Computed values

We ran DFT-HSE06 on tetragonal CuMn₂InTe₄ (I4̄2m, No. 121) and found that its total magnetic moment per atom is 0.00 μB/atom.

When monoclinic LaMn₅Al₇ (C2, No. 5) is calculated with DFT-PBE, the total magnetic moment per atom is 0.00 μB/atom.

We ran DFT-HSE06 on TiMnS4 (P21/c) and found that its total magnetic moment per atom is 0.54 μB/atom.

When RbLi7Co2O6 (C2/m) is calculated with DFT-r2SCAN, the total magnetic moment per atom is 0.00 μB/atom.

We ran DFT-r2SCAN on tetragonal MnSn₂ (I4/mcm, No. 140) (uniaxial strain ε = +1% along [100]) and found that its total magnetic moment per atom is 0.91 μB/atom.

We ran DFT-PBE on VMoN2 (P4/mmm) and found that its total magnetic moment per atom is 0.09 μB/atom.

We ran PBE+U on monoclinic Li₄In₃FeO₈ (C2/m, No. 12) and found that its total magnetic moment per atom is 0.31 μB/atom.

We ran SCAN on orthorhombic TaTi₂RuO₈ (Pmmm, No. 47) and found that its total magnetic moment per atom is 0.09 μB/atom.

When FeMoPBi (Pm) (on the lattice of FeMoPSb) is calculated with vdW-DF-C09, the total magnetic moment per atom is 0.05 μB/atom.

In experiments on unstrained CoFe (Pm-3m), the saturation moment per atom is 2.42 μB (ordered alloy). When B2 CoFe (Pm-3m) (-1% uniaxial strain along [110]) is calculated with DFT-PBE, the total magnetic moment per atom is 2.25 μB/atom.

When orthorhombic Mo₂FeB₂ (Pmc2₁, No. 26) is calculated with DFT-PBE, the total magnetic moment per atom is 0.00 μB/atom.

When hexagonal Cr₂SbTe (P6̄m2, No. 187) (+2.4% equibiaxial strain in (0001)) is calculated with AM05, the total magnetic moment per atom is 1.49 μB/atom.

When trigonal NbV₂O₆ (P3̄m1, No. 164) (cell parameters taken from NbZr₂O₆) is calculated with DFT-PBE, the total magnetic moment per atom is 0.33 μB/atom.

We ran DFT-PBE on tetragonal Ba₂Mn₂Sb₃Bi (I4mm, No. 107) (-1.5% equibiaxial strain in (001)) and found that its total magnetic moment per atom is 0.00 μB/atom.

When orthorhombic MgFeF₄ (Cmmm, No. 65) (uniaxial strain ε = -2.25% along [001]) is calculated with B3LYP, the total magnetic moment per atom is 0.67 μB/atom.

We ran DFT-r2SCAN on a 2D slab of VAsCl and found that its total magnetic moment per atom is 0.39 μB/atom.